Q: What does r2SCAN with spin-orbit coupling, by independent particles and with the shift to HSE06's gap give for double perovskite Ba₂BiO₆Y (Fm-3m, cubic) (gap: HSE06, wavelength: 589, thickness: 500)?
A: The variation of the optical absorption onset with polarisation (SOC included) is 0.00 eV, the absorption coefficient at 589 nm with SOC is 0 per μm, the maximum theoretical photovoltaic efficiency of a 500 nm thick absorber layer including spin-orbit coupling is 0.0 %, the IPA optical dielectric constant including spin-orbit interaction is 4.03 and the Abbe number including spin–orbit coupling is 29.7.

Q: What does r2SCAN with spin-orbit coupling, by independent particles and with the shift to HSE06's gap give for chalcopyrite MgP₂Si (gap: HSE06, wavelength: 589, thickness: 500)?
A: The variation of the optical absorption onset with polarisation (SOC included) is 0.27 eV, the absorption coefficient at 589 nm with SOC is 0 per μm, the maximum theoretical photovoltaic efficiency of a 500 nm thick absorber layer including spin-orbit coupling is 4.8 % and the IPA optical dielectric constant including spin-orbit interaction is 7.67.